Computed values

## WC (tungsten carbide) (space group P-6m2, hexagonal), solute Mo atoms, rich limits set by the pure elements or spontaneous vacancies, ignoring other compounds
RPBE on r2SCAN geometries results
remark: the same calculation in r2SCAN missed its lab check
equilibrium activation energy for diffusion by the W vacancy mechanism, relative to its most stable site (W-rich limit): 9.85 eV
equilibrium E_a for W-vacancy-assisted diffusion from the ground-state site, C-rich: 9.45 eV

## WSi2 (tungsten silicide) (space group I4/mmm, tetragonal), solute Cu atoms, rich limits set by the pure elements or spontaneous vacancies, ignoring other compounds
optB86b-vdW on r2SCAN geometries results
remark: the same calculation in r2SCAN missed its lab check; may not be converged with the cell's size; this route is in doubt
equilibrium activation energy for diffusion by the W vacancy mechanism, relative to its most stable site (W-rich limit): 11.38 eV
equilibrium E_a for Si-vacancy-assisted diffusion from the ground-state site, W-rich: 2.52 eV
equilibrium E_a for W-vacancy-assisted diffusion from the ground-state site, Si-rich: 9.08 eV
equilibrium activation energy for diffusion by the Si vacancy mechanism, relative to its most stable site (Si-rich limit): 2.98 eV